With vdW-DF3-opt1, we obtain for ordered Sn0.125Si0.875 (space group P3m1, No. 156) (under uniaxial strain of -0.8% in the [1-100] direction) a mean density of states in a window of roughly ±0.2 eV centred on EF of 0.099 states/eV per atom.
Calculations on Ti4TaV3Mn2 (space group Amm2) with DFT-r2SCAN yield a mean density of states in a window of roughly ±0.2 eV centred on EF of 1.254 states/eV per atom.
With DFT-PBEsol, we obtain for Ta2GaC (space group R3m, No. 160) a mean density of states in a window of roughly ±0.2 eV centred on EF of 0.345 states/eV per atom, a ⟨vF⟩ of 5.443 10⁵ m/s, a polycrystalline shear modulus in the Voigt-Reuss-Hill approximation of 127.9 GPa, a Hill Young's modulus EH of 319.7 GPa, an elastic constant C11 of 375.6 GPa and an elastic constant C12 of 114.3 GPa.
With DFT-r2SCAN, we obtain for α-Sn (space group Fd-3m, No. 227) (under uniaxial strain of +1.6% in the [001] direction) a mean density of states in a window of roughly ±0.2 eV centred on EF of 0.034 states/eV per atom, an E(ε) − E(0) of 1.333 meV/atom and a σ_uniaxial (tensile > 0) of 0.757 GPa.